DFT results

HISS+SOC run on intermetallic Ti3Cu (space group Pm-3n, no. 223) (remark: without LO-TO splitting) finished: ω_max(Γ) = 302 1/cm
WC run on intermetallic Ca2PdAu (space group Fm-3m, no. 225) finished: calculated band gap = 0.0 eV
r²SCAN run on gold mercury gallium sulfide AuHg2GaS4 (space group I-42m, no. 121) finished: mean atomic volume = 24 Å³/atom
PBEsol run on yttrium scandium oxide YScO4 (space group Cm, no. 8), +2% biaxial strain in the (010) plane, other dimensions held (remark: without LO-TO splitting) finished: ω_max(Γ) = 882 1/cm
r²SCAN run on half-Heusler HfIrSb finished: average electron effective mass = 0.22 mₑ
LDA run on NbVW (space group P-3m1) (remark: doubtful: it includes the strain energy of another functional's geometry) finished: ΔE_mix vs. P-3m1 V2W and P-3m1 Nb2W = 31.00 meV per atom
r²SCAN run on SrB2S4 (space group Cccm, no. 66) finished: average electron effective mass = 0.61 mₑ
GLLB-SC run on ZrGeC2 (space group P3m1, no. 156) (remark: doubtful) finished: average electron effective mass = 0.42 mₑ